We ran r²SCAN+U on manganese platinum oxide (MnPt3O6) [Cmmm] and found that its average volume per atom is 11.4 A^3/atom.
We ran HSE06 hybrid DFT on trirutile-type magnesium bismuthate and found that its average volume per atom is 12.6 A^3/atom.